Within r2SCAN ΔSCF on r2SCAN+rVV10 geometries, a Ru atom (in C10H9Ru; bonded to 8 C, and to 3 Ru of the surface) of reacted RuCp2 (split into C10H9Ru (on Ru) and H (on Ru)) on pristine ruthenium (0001) substrate (coverage 0.99 per nm²) (remark: its lab check passed, but had no case like this; other products may be lower; less sure for a transition metal in a compound) is found to have a core-level Ru 3d5/2 binding energy (from the Fermi level, calibrated to one measured line) of 280.07 eV, a core-level Ru 3d5/2 binding-energy shift (relative to the substrate's own line) of 0.07 eV, an initial-state part of the Ru 3d5/2 shift (relative to the substrate's own line) of -0.27 eV and a final-state (screening) part of the Ru 3d5/2 shift (relative to the substrate's own line) of 0.34 eV.